Q: What does r2SCAN+rVV10 give for Sb-121 Moessbauer spectrometry of AsSb3Se6 in P21/m, No. 11?
A: The mean isomer shift δ with respect to InSb is -6.65 mm/s.

Task: estimate the r2SCAN meta-GGA result for AsPt5Si in P4/mmm, No. 123.
Answer: mean Bader effective charge QB of Pt -0.45 e, mean Bader effective charge QB of Si 1.79 e and mean Bader effective charge QB of As 0.47 e

Q: What does r2SCAN meta-GGA give for Li6O7Sn2 in P-1, No. 2?
A: The mean atoms-in-molecules (AIM) basin volume for Li is 3.2 Å3, the mean atoms-in-molecules (AIM) basin volume for Sn is 9.7 Å3 and the mean atoms-in-molecules (AIM) basin volume for O is 16.2 Å3.

Q: What does r2SCAN meta-GGA give for GaSn4 in C2/m, No. 12?
A: The real permittivity ε′ at 633 nm is -43 and the imaginary part of the dielectric constant at a wavelength of 633 nm is 23.

Q: What does r2SCAN+rVV10 give for Br6Fr2InK in Fm-3m, No. 225?
A: The centroid of the occupied Br 4p PDOS (E_VBM = 0) is -0.98 eV.

Q: What does r2SCAN+U+rVV10 give for Br6MgMn in P-31m, No. 162?
A: The magnetisation μ0M is 0.15 T.

Task: estimate the r2SCAN meta-GGA result for Ag2Ba5Ir in C2/c, No. 15.
Answer: atomic volume 41 Å^3/atom

Task: estimate the r2SCAN meta-GGA result for CoGa3Ge2La3 in P-62m, No. 189.
Answer: Ga 4s orbital occupancy per atom 1.1, mean energy of the filled gallium 4s states measured from the Fermi level -6.22 eV, Ga 4p orbital occupancy per atom 2.0, mean energy of the filled gallium 4p states measured from the Fermi level -2.88 eV, Ge 4s orbital occupancy per atom 1.3 and mean energy of the filled germanium 4s states measured from the Fermi level -8.16 eV